DFT results

DFT-r2SCAN predicts that a substitutional arsenic impurity complexed with interstitial silicon in diamond cubic Si [#227] (defect charge of +1) (remark: such values missed their lab check; one k-point can split like atoms by about 0.3 eV; the frozen core may make Si's shifts 10 to 20% too large) has a Si 2p XPS binding energy shift from the pristine host (initial-state approximation, one atom 4.5 Å away from the defect center) of 0.30 eV.
DFT-r2SCAN predicts that a carbon substitutional on silicon complexed with interstitial lithium in α-quartz SiO$_{2}$ [#154] (defect charge of -1) (remark: such values missed their lab check) has a Si 2p XPS binding energy shift from the pristine host (initial-state approximation, one atom 4.7 Å away from the defect center) of -0.42 eV.
DFT-r2SCAN predicts that a bismuth substitutional on silicon in sinoite (Si$_{2}$N$_{2}$O) (defect charge of +1) (remark: such values missed their lab check; the frozen core may make Si's shifts 10 to 20% too large) has a mean initial-state Si 2p binding energy shift from the pristine crystal for 2 atoms at 3.1 Å from the defect centre, 3rd highest in value of 3 inequivalent sets there of 0.67 eV, an initial-state Si 2p core-level binding energy shift relative to the pristine crystal for an atom 3.1 Å from the defect center (2nd highest value among 3 inequivalent site types at that distance) of 0.71 eV, an initial-state Si 2p core-level binding-energy shift relative to the perfect crystal (single atom 3.1 Å from the defect center, highest value among 3 inequivalent sites at that distance) of 0.77 eV, an initial-state ΔE$_{B}$(Si 2p), defective minus perfect crystal, for a single atom 3.2 Å from the defect centre (lower signed value of 2 site types there) of 0.57 eV, an initial-state Si 2p core-level binding energy shift relative to the pristine crystal for an atom 3.2 Å from the defect center (higher value of 2 inequivalent site types at that distance) of 0.72 eV and a Si 2p XPS binding energy shift from the pristine host (initial-state approximation, one atom 3.3 Å away from the defect center) of 0.72 eV.
DFT-r2SCAN predicts that a phosphorus substitutional on carbon complexed with a carbon monovacancy in 4H-SiC [#186] (4H structure, net charge +1, on one carbon site having 4 silicon atoms 1.89 Å away and another having 4 between 1.88 and 1.90 Å away) (remark: such values missed their lab check; the frozen core may make Si's shifts 10 to 20% too large) has a Si 2p XPS binding energy shift from the pristine host (initial-state approximation, one atom 1.4 Å away from the defect center) of 0.47 eV, an initial-state ΔE$_{B}$(Si 2p), defective minus perfect crystal, for a single atom 2.4 Å from the defect centre (lower signed value of 2 site types there) of 0.42 eV, a mean Si 2p BE shift vs. defect-free bulk in the initial-state approximation (2 atoms 2.4 Å from the defect centre, higher-valued of 2 groups at this distance) of 0.58 eV, a Si 2p XPS binding energy shift from the pristine host (initial-state approximation, one atom 3.1 Å away from the defect center) of 0.49 eV and an initial-state contribution to the Si 2p XPS binding-energy shift from the pristine crystal, averaged over 2 atoms 3.3 Å from the defect centre of 0.48 eV.
DFT-r2SCAN predicts that a boron substitutional on silicon complexed with a nitrogen monovacancy in β-Si$_{3}$N$_{4}$ (defect charge 0, at the N position coordinated by 3 silicon atoms at 1.73 Å) (remark: such values missed their lab check; the frozen core may make Si's shifts 10 to 20% too large) has an initial-state contribution to the Si 2p XPS binding-energy shift from the pristine crystal, averaged over 2 atoms 2.4 Å from the defect centre of 0.13 eV and an initial-state contribution to the Si 2p XPS binding-energy shift from the pristine crystal, averaged over 2 atoms 3.4 Å from the defect centre of -0.07 eV.
DFT-r2SCAN gives a silicon-on-hafnium antisite defect in hafnon (HfSiO$_{4}$) (defect charge of 0) (remark: such values missed their lab check; the frozen core may make Si's shifts 10 to 20% too large) a Si 2p XPS binding energy shift from the pristine host (initial-state approximation, one atom 0.0 Å away from the defect center) of 2.86 eV, a Si 2p XPS binding energy shift from the pristine host (initial-state approximation, one atom 2.6 Å away from the defect center) of 0.45 eV, an initial-state contribution to the Si 2p XPS binding-energy shift from the pristine crystal, averaged over 2 atoms 3.2 Å from the defect centre of 0.34 eV, a Si 2p XPS binding energy shift from the pristine host (initial-state approximation, one atom 3.5 Å away from the defect center) of 0.53 eV and a Si 2p XPS binding energy shift from the pristine host (initial-state approximation, one atom 3.6 Å away from the defect center) of -0.64 eV.
DFT-r2SCAN predicts that a nitrogen substitutional on oxygen in tetragonal ZrSiO$_{4}$ [#141] (defect charge of -1) (remark: such values missed their lab check; the frozen core may make Si's shifts 10 to 20% too large) has a Si 2p XPS binding energy shift from the pristine host (initial-state approximation, one atom 1.7 Å away from the defect center) of -0.93 eV and a Si 2p XPS binding energy shift from the pristine host (initial-state approximation, one atom 3.3 Å away from the defect center) of -0.29 eV.